{"formula": "Cu(111)/VSi₂(0001) (fcc/C40) heterointerface", "case": "bottom → top, 3:1 surface cells, ε_max = 1.7%, close-packed rows ∥", "xc": "r²SCAN", "remark": "an idealized interface", "Bader charge per area on the lower Cu (positive = electron loss) [e/nm²]": -1.5, "Q_Bader/A of the upper VSi₂ [e/nm²]": 1.5}
{"formula": "reaction Zr(CH3)* → Zr(CH2)* + H* on Si-terminated ZrSi2(021) (axes c < a < b)", "xc": "harmonic transition-state theory on optB88-vdW//rev-vdW-DF2", "remark": "the same calculation in rev-vdW-DF2 missed its lab check on barriers; the barrier may be too low, as DFT didn't follow the whole path", "log10 of the forward rate constant in s⁻¹ at 200 °C": 0.1, "log10 of the forward rate constant in s⁻¹ at 300 °C": 2.0, "log10 of the forward rate constant in s⁻¹ at 400 °C": 3.3, "lg(k_rev/s⁻¹) at 300 °C, site-normalised, unit coverages": 3.2}
{"formula": "cubic Ni₃Si", "sg": "Pm3̄m", "case": "vacancy-mediated Ni self-diffusion jump, migration path of 2.45 Å, initial-to-final site vector (0.5, 0, 0.5) in crystal coordinates", "xc": "GGA-PBEsol", "remark": "not checked against measurements; not relaxed in its magnetic state", "migration barrier [eV]": 1.15}
{"formula": "TiO₂ in the rutile structure with Al on 1 of the Ti sites and H on 1 of the interstitial sites in 8 formula units", "case": "most stable configuration found, (101)-oriented film pseudomorphic on IrO₂, P1 symmetry", "xc": "r²SCAN+rVV10", "remark": "not checked against measurements; for one orientation of the dopants", "O character of the VBM": 0.96, "titanium character of the conduction-band-edge states": 0.95, "oxygen character of the conduction-band-edge states": 0.05}